Computed values

crystal & case & functional & remark & reactive adsorption energy E$_{ads}$ vs. gas-phase adsorbate (more negative = stronger binding) [eV] \\
\hline
BCl$_3$/α-cristobalite SiO$_2$(101) with 4.9 OCH$_3$ nm⁻² & coverage 0.61 per nm², reacted: split into BCl2 (on O) and CH3Cl (with CH3 from the surface, unbound), 1 B-Cl bond opened & RPBE-D3//r²SCAN+rVV10 & not checked against measurements; other products may be lower & -1.08 \\
B$_2$H$_6$ on hydroxylated bixbyite In$_2$O$_3$(111) with 3.4 bridging OH per nm² & coverage 0.56 per nm², reacted: split into 2 × BH2 (on O) and H2 (unbound), 4 B-H bonds opened and 1 H-H bond formed & rev-vdW-DF2//r²SCAN+rVV10 & not checked against measurements; electrons probably enter the slab's conduction band, so it's sensitive to the cell and method; other products may be lower & -1.53 \\
Si$_2$Cl$_6$/Al(111), clean surface & coverage 0.91 per nm², reacted: split into Si2Cl5 (on Al) and Cl (on Al), 1 Si-Cl bond opened & r²SCAN+rVV10 & this method missed its lab check; other products may be lower & -1.20 \\
CF$_2$ adsorbate on a GaAs(100)-(2×2) slab ending in As dimers that each hold one H atom & coverage 0.78 per nm², reacted: its C on 2 As, inserted into a surface bond, and in the surface 1 As-As bond opened & ωB97M-V//r²SCAN+rVV10 & not checked against measurements; other products may be lower & -1.77 \\
SiMe3F adsorbed on bare monoclinic HfO2(-111) & coverage 0.76 per nm², reacted: split into SiC3H9 (on O) and F (on Hf), 1 Si-F bond opened & ωB97M-V//r²SCAN+rVV10 & not checked against measurements; other products may be lower & -2.33 \\
SF$_6$ adsorbed at the bare (111) facet of Cu$_2$O & coverage 0.81 per nm², reacted: split into SF3 (unbound) and 3 × F (on Cu), 3 S-F bonds opened & RPBE-D3//r²SCAN+rVV10 & not checked against measurements; other products may be lower & -2.53 \\
CF2 adsorbed on hydroxylated α-Al2O3(0001), with 5.1 terminal OH and 5.1 bridging OH per nm² & coverage 0.73 per nm², reacted: CHF2 (with H from the surface, on O) & r²SCAN+rVV10 & not checked against measurements; other products may be lower & -3.26 \\
SiMe4 adsorbed on chlorinated rutile TiO2(110), with 2.6 terminal Cl and 2.6 bridging Cl per nm² & coverage 0.87 per nm², reacted: split into SiC2H6 (on Cl and O) and C2H6 (unbound), 2 Si-C bonds opened and 1 C-C bond formed & rev-vdW-DF2//r²SCAN+rVV10 & not checked against measurements; depends on the slab's thickness; other products may be lower & -1.29 \\